Computed values

When Ge2H6 adsorbed on a-HfO2 with an OH site density of 6.7 sites/nm² (simulation cell cross-section 1.19 nm²) is calculated with optB88-vdW//r2SCAN+rVV10 (remark: not checked against measurements; one patch of a glass that a learned potential made), the molecular adsorption energy (negative if bound) is -0.69 eV.